| compound | symmetry | case | method | remark | surface energy [J/m2] |
|---|---|---|---|---|---|
| Ca$_{3}$NiTi$_{8}$F$_{40}$ | No. 1 | (111) surface plane | PBEsol | - | 0.1 |
| CuGa$_{5}$Se$_{8}$ | No. 5 | (100) surface plane | r2SCAN | - | 0.4 |
| polarite (PdBi) | - | (111) surface plane | r2SCAN | - | 0.6 |
| AgAlSiSe4 | I-4 | (100) surface | r²SCAN+rVV10 | - | 0.6 |
| Pt3Si | Pnma | (021) surface | PBEsol | - | 1.8 |
| perovskite CdVO$_{3}$ | - | (120) surface plane | r2SCAN | - | 0.7 |
| AgCdInSe$_{3}$ | No. 122 | (110) surface plane | r²SCAN+rVV10 | - | 0.5 |
| MgZn$_{2}$Se$_{3}$ | No. 9 | (010) surface plane | r²SCAN+rVV10 | - | 0.6 |
| Gd2ZrO5 | Cmcm | (110) surface | r2SCAN | - | 0.8 |
| CaZn2As2 | P-3m1 | (20-21) surface | r2SCAN | - | 0.7 |
| C$_{2}$H$_{4}$O$_{2}$SeS | No. 7 | (111) surface plane | r²SCAN+rVV10 | - | 0.2 |
| HfZrTc$_{2}$ | No. 225 | (331) surface plane | r2SCAN | - | 2.6 |
| Gd$_{2}$Ni$_{2}$In | No. 65 | (041) surface plane | r2SCAN | - | 1.2 |
| Sr$_{3}$BiN | No. 194 | (21-30) surface plane | r2SCAN | - | 0.7 |
| TiNb$_{4}$C$_{4}$ | No. 12 | (10-1) surface plane | r2SCAN | - | 2.0 |
| GeAs4Se8 | F-43m | (100) surface | r²SCAN+rVV10 | - | 0.2 |
| AcPdSi | No. 194 | (10-13) surface plane | r2SCAN | - | 1.1 |
| Sc$_{11}$Ge$_{10}$ | No. 139 | (213) surface plane | r2SCAN | - | 1.3 |
| PbS | No. 63 | (010) surface plane | r²SCAN+rVV10 | - | 0.2 |
| Zr$_{4}$SnS$_{8}$ | No. 166 | (0001) surface plane | r²SCAN+rVV10 | - | 0.2 |
| pyrochlore La$_{2}$Ti$_{2}$O$_{7}$ | - | (211) surface plane | r²SCAN+rVV10 | - | 1.6 |
| TlLuTe$_{2}$ | No. 166 | (0001) surface plane | r²SCAN+rVV10 | may be polar | 0.7 |
| Hf3InN | Cmcm | (001) surface | PBEsol | - | 1.9 |
| Hf$_{5}$N$_{2}$ | No. 15 | (100) surface plane | r²SCAN+rVV10 | - | 2.6 |